DFT results

| Formula | Space group | Case | Theory | Remark | Result |
|---|---|---|---|---|---|
| ordered Hf0.5Zr0.5O2 | Pc | (Al_Hf–La_Hf) defect complex, defect with net charge -2 in the polar orthorhombic polymorph, (001) planes occupied alternately by hafnium and zirconium | DFT-r2SCAN | - | net Bader charge of one zirconium atom located 4.9 Å from the centre of the defect 2.66 e |
| monoclinic zirconium dioxide | P2_1/c | (Nb_Zr–Si_Zr) defect complex, defect charge of +1 | DFT-r2SCAN | - | net Bader charge of one zirconium atom located 4.0 Å from the centre of the defect 2.67 e; net Bader charge of one zirconium atom located 4.5 Å from the centre of the defect 2.66 e; net Bader charge of one zirconium atom located 4.7 Å from the centre of the defect 2.67 e |
| cubic scandia | - | (F_O–Zr_Sc) defect complex, charge 0, on the Sc site with 6 O at 2.08 to 2.16 Å, atom: Zr with 5 O at 2.05 to 2.24 Å and 1 F at 2.64 Å, part of the defect | DFT-r2SCAN | - | QTAIM atomic charge of Zr in the ground state 1.88 e |
| Zr atom dissolved interstitially in amorphous Ru50Zr50 | - | relaxed from the largest voids, site-averaged | DFT-r2SCAN | a learned potential made the glass | net Bader charge on Zr in the relaxed resting position 1.16 e; volume enclosed by the zero-flux surfaces around Zr at its equilibrium site 15.7 Å^3; local magnetic moment of Zr in the relaxed position 0 Bohr magnetons; d_NN of Zr at its relaxed site 2.58 Å |
| zircon-type ZrSiO4 | - | (N_O–v_O) defect complex, charge -1, atom: Zr with 1 N at 2.12 Å and 6 O at 2.16 to 2.31 Å, 2.1 Å from the defect | DFT-r2SCAN | - | QTAIM atomic charge of Zr in the ground state 2.58 e; Δq_Bader(Zr) relative to the pristine bulk -0.17 e |
| hydroxylated m-HfO2(-111) slab with 2.3 singly coordinated and 2.3 bridge-bonded OH groups per nm² of surface | - | Zr atom (in C7H12NOZr; bonded to O, N and 5 C, and to 2 O of the surface) of the adsorbed product of the step O-Zr(C5H5)(NMe2)2* + H2O → O-Zr(C5H5)(NMe2)(OH)* + HNMe2 (earlier: ZrCp(NMe2)3 binds at O-H and loses NMe2 as HNMe2), adsorption density 0.76 nm⁻² | r2SCAN on r2SCAN+rVV10 geometries | the product may have lower forms | Q_Bader of Zr (ground state) 2.40 e; atoms-in-molecules (AIM) charge on Zr with the core vacancy present and its charge counted 2.32 e; Bader electrons gained by the adsorbate upon core-hole creation (overestimates the charge transfer) 0.41 |
| β-Si3N4(0001) with 6.0 OH and 6.0 NH per nm² | - | Zr atom (in C8H25N4Zr; bonded to 4 N, and to O of the surface) of reacted Zr(NMe2)4 (turned into C8H25N4Zr (with H from the slab, on O)), coverage 0.67 per nm² | r2SCAN on r2SCAN+rVV10 geometries | the surface is metastable, as it has a lower form; other products may be lower | Q_Bader of Zr (ground state) 2.41 e; atoms-in-molecules (AIM) charge on Zr with the core vacancy present and its charge counted 2.32 e; Bader electrons gained by the adsorbate upon core-hole creation (overestimates the charge transfer) 0.16 |
| an extra Zr atom in amorphous Ta39Al14N47 | - | relaxed from the largest voids, mean over sites | DFT-r2SCAN | a learned potential made the glass | net Bader charge on Zr in the relaxed resting position 1.93 e; volume enclosed by the zero-flux surfaces around Zr at its equilibrium site 12.2 Å^3; local magnetic moment of Zr in the relaxed position 0 Bohr magnetons; d_NN of Zr at its relaxed site 2.14 Å |
| clean (111) surface of aluminum | - | Zr atom (bonded to 4 N, and to 2 Al of the surface) of intact adsorbed Zr(NMe2)4, adsorption density 0.91 nm⁻² | r2SCAN on r2SCAN+rVV10 geometries | - | Q_Bader of Zr (ground state) 2.14 e; atoms-in-molecules (AIM) charge on Zr with the core vacancy present and its charge counted 1.70 e; Bader electrons gained by the adsorbate upon core-hole creation (overestimates the charge transfer) 1.18 |